Simulation summary

We ran r2SCAN on VMo (Cmm2) (constrained to the NbMo lattice) and found that its electron-phonon coupling constant λ is 0.643 and its electrons' mean free path at 300 K is 4.262 nm.
We ran HSE06+D3(BJ) on La2Te2S (R-3m) and found that its lowest optical phonon at the zone centre (negative if imaginary) is 47.80 cm⁻¹.
We ran LDA on RbNaBr2 (R-3m) and found that its bulk modulus is 22 GPa.
When 2H-silicon carbide (sheared by +4.5% between the [1-100] and [0001] axes) is calculated with r2SCAN, the mean distance to the nearest neighbour is 1.872 Å, the shortest distance from C to its first shell of neighbours is 1.869 Å and the longest distance from C to its first shell of neighbours is 1.899 Å.
When TiSn2 (I4/mmm) is calculated with BEEF-vdW, the resistivity times mean free path, ρλ (in the basal plane) is 9.320 10⁻¹⁶ Ω m² and the resistivity times mean free path, ρλ (along c) is 10.08 10⁻¹⁶ Ω m².
When SrCuZn2In (Imm2) (on the lattice of SrAgZn2In) is calculated with OFR2, the density of states within about 0.2 eV of the Fermi level is 0.563 states/eV per atom.
When ordered Ni5Si0.5Ge0.5 (P-1) is calculated with PBEsol, the volume is 10.5 Å³ per atom.
We ran PBEsol on BaSrAl2Ga2O8 (P-3) (+1% (0001) biaxial strain, out-of-plane dimension fixed) (remark: without LO-TO splitting) and found that its highest zone-center phonon is 888 cm⁻¹.
We ran TM on Cs2KOI (P4/mmm) and found that its formation energy is -1.34 eV per atom.
We ran r2SCAN on Ti3Au2NiInAl2 (Amm2) and found that its density of states within about 0.2 eV of the Fermi level is 0.727 states/eV per atom.
We ran HSE06 on Mg2CdZnTe2Se2 (Pmm2) and found that its calculated band gap is 2.16 eV.
When SrPd4In (F-43m) is calculated with r2SCAN, the volume is 18.8 Å³ per atom.
When Sr2PbO4 (strontium orthoplumbate) (P2_1/m) is calculated with MACE-MPA-0 (machine-learned potential), the lowest optical phonon at the zone centre (negative if imaginary) is -78.67 cm⁻¹.
We ran LAK on RbLiHfF6 (P312) and found that its volume is 16.6 Å³ per atom.
We ran r2SCAN on Ba2SrMn2O8 (R-3m) (+1.5% biaxial strain in the (0001) plane, other dimensions held) and found that its magnetic moment is 0.31 μB per atom.
When Y2IrPdC (P4/mmm) is calculated with PBEsol, the volume is 18.4 Å³ per atom.